| compound | case | functional | remark | minimum removal energy over the sites sampled, any ligands coming from the surface [eV] |
|---|---|---|---|---|
| aluminum (110) surface, bare before adsorption, with 6.7 × 10¹⁴ S atoms/cm² adsorbed | removal of one surface atom as Al(g), 0.90 nm² surface cell | rev-vdW-DF2//r2SCAN+rVV10 | not checked against measurements; a rebuilt layer, which a real surface needn't reach; an upper bound | 3.79 |
| initially bare Si0.5Ge0.5(100), with buckled dimers (p(2×2)), after adsorbing 6.5 HF per nm² | removal of one surface atom as GeH2(g), 1.23 nm² cell | rev-vdW-DF2//r2SCAN+rVV10 | not checked against measurements; a rebuilt layer, which a real surface needn't reach; an upper bound; one random arrangement of the alloy | 2.56 |
| hydroxylated m-HfO2(-111) with singly coordinated and bridging OH at 2.3 and 2.3 per nm² respectively, after HCl adsorption of 4.6 per nm² | removal of one surface atom as HfCl4(g), 1.31 nm² surface cell | r2SCAN+rVV10 | not checked against measurements; an upper bound | 6.78 |
| amorphous Al2O3 with OH (rearranged, 3.6 HCl adsorbed per nm²) | removal of one surface atom as AlCl3(g), 1.11 nm² surface cell | RPBE//r2SCAN+rVV10 | not checked against measurements; a rebuilt layer, which a real surface needn't reach; an upper bound; one patch of a glass that a learned potential made | 1.63 |
| initially adsorbate-free β-Si3N4(0001) surface in a rearranged configuration, with N atoms replaced at an areal density of 2.0 nm⁻², each by 3 Cl | removal of one surface atom as SiCl4(g), 1.50 nm² surface cell | rev-vdW-DF2//r2SCAN+rVV10 | not checked against measurements; a rebuilt layer, which a real surface needn't reach; an upper bound | 8.91 |
| initially bare Si(100), with buckled dimers (p(2×2)), after adsorbing 6.8 H per nm² | removal of one surface atom as SiH2(g), 1.18 nm² cell | r2SCAN+rVV10 | not checked against measurements; an upper bound | 6.80 |
| rearranged variant of OH/a-InGaZnO4 after 1.7 F-for-OH substitutions per nm² | removal of one surface atom as ZnF2(g), 1.16 nm² surface cell | r2SCAN+rVV10 | not checked against measurements; an upper bound; one patch of a glass that a learned potential made | 4.94 |
| initially bare anatase TiO2(101), after replacing 2.6 O per nm² by 2 Cl each | removal of one surface atom as TiCl4(g), 1.16 nm² cell | rev-vdW-DF2//r2SCAN+rVV10 | not checked against measurements; an upper bound | 5.36 |
| restructured pre-fluorinated w-ZnO(10-10) carrying F, after O-to-F exchange of 4.5 O nm⁻² at 2 F per O removed | removal of one surface atom as ZnF2(g), 1.34 nm² surface cell | r2SCAN+rVV10 | not checked against measurements; a rebuilt layer, which a real surface needn't reach; an upper bound | 3.81 |
| iridium (111) surface, bare before adsorption, with 3.9 × 10¹⁴ I atoms/cm² adsorbed | removal of one surface atom as IrI3(g), 0.76 nm² surface cell | rev-vdW-DF2//r2SCAN+rVV10 | not checked against measurements; an upper bound | 9.23 |
| AlN(10-10), with one F on each top Al and one H on each top N, after adsorbing 1.1 HF per nm² | removal of one surface atom as AlF3(g), 0.93 nm² surface cell | HSE06//r2SCAN+rVV10 | not checked against measurements; an upper bound | 3.65 |
| F-terminated bixbyite In2O3(111) (fluorinated, 3.4 bridging F nm⁻²) with an additional 3.4 HF nm⁻² adsorbed | removal of one surface atom as H2O(g), 1.78 nm² surface cell | r2SCAN+rVV10 | not checked against measurements; a rebuilt layer, which a real surface needn't reach; an upper bound | 1.45 |